{"formula": "second transition state in the aqueous cleavage of the Si-N bond of Si(NHSiH3)2(OH)-NHSiH3 (a cluster model of silicon nitride) by water (helped by F⁻)", "case": "3 further explicit waters, etchant at 1 mol/L, associative path; at this point: 2 H transfers", "xc": "ωB97M-V/SMD//B3LYP-D4", "Wiberg bond order between the central Si and the leaving N": 0.58, "IAO net charge q(Si) of the central atom [e]": 1.73, "IAO charge on the leaving N [e]": -1.07}
{"formula": "amorphous In-Ga-Zn oxide (In:Ga:Zn = 1:3:6)", "case": "Zn atom (bonded to 3 O and 1 H; to 4 O without the defect; 1.78 Å from the defect) at an O vacancy holding two H (charge 0; as two H on metals; the missing O was bonded to 1 In, 1 Ga and 2 Zn; nearest metals Ga at 1.8 Å, Zn at 1.8 Å, Zn at 2.5 Å, In at 2.9 Å and Zn at 3.5 Å)", "xc": "r²SCAN", "remark": "not checked against measurements; a learned potential made the glass; includes a lasting rearrangement of the glass; with the core hole its sign may differ", "ΔEB(Zn 1s, initial state) with respect to the pristine-film Zn average [eV]": 0.85, "change in the atom's initial-state Zn 1s binding energy on introducing the defect [eV]": 0.62}
{"formula": "reaction Sc(N(CH3)2)2* → Sc(CH3NCH2)(N(CH3)2)* + H* on Al/Sc-terminated Al3Sc(111)", "xc": "rev-vdW-DF2", "remark": "this method missed its lab check", "activation energy from the adsorbed reactant [eV]": 0.82}
{"formula": "diamond cubic Si", "case": "interstitial vanadium atom, charge +1, spin 2, about D2d symmetry, nucleus: Si with 4 Si at 2.33 to 2.35 Å, 4.81 Å from the atom with the most spin, mean of 4 alike", "xc": "PBEsol on HSE06 geometries", "remark": "the ground state is unsure; not a gapped ground state in this method", "net spin within the atom's Voronoi cell [electrons]": 0.025}
{"formula": "B at the symmetric Σ11 (113)[1-10] tilt GB in face-centered cubic Cu", "case": "interstitial occupancy, solute areal density of 4.72×10¹⁴ cm⁻²", "xc": "r²SCAN + Landauer transport", "remark": "this method missed its lab check on pure metals' clean boundaries; may not be converged", "excess specific resistance relative to the clean boundary [fΩ m²]": 0.3, "areal resistance [fΩ m²]": 0.365, "mean reflection coefficient for electrons [%]": 29.3, "Landauer conductance divided by cross-sectional area [×10¹⁵ S/m²]": 0.8019}
{"formula": "gas-phase ion-pair formation e⁻ + BMe(OMe) → BMe⁺ + OCH3⁻ + e⁻", "xc": "B2GP-PLYP-D3(BJ)//ωB97X-D3(BJ)", "remark": "not checked against measurements", "thermodynamic threshold (T = 0 K) [eV]": 11.89}
{"formula": "amorphous InGaZnO4 of low density (5.53 g/cm³)", "case": "O atom (bonded to 1 In, 1 Ga and 1 Zn; 2.82 Å from the defect) at an O vacancy (charge 0; the missing O was bonded to 2 In and 1 Zn; nearest metals In at 1.6 Å, In at 1.9 Å, Zn at 3.4 Å, Zn at 3.4 Å and Zn at 3.5 Å)", "xc": "LAK on r²SCAN geometries", "remark": "such values missed their lab check; a learned potential made the glass", "electric quadrupole coupling constant C_Q of the O-17 nucleus [MHz]": 4.84}
{"formula": "gas-phase dissociative electron attachment e⁻ + SiH2(nBu) → SiH(nBu)⁻ + H", "xc": "r²SCAN-D4//ωB97X-D3(BJ)", "remark": "not checked against measurements", "thermodynamic threshold (T = 0 K) [eV]": 2.09}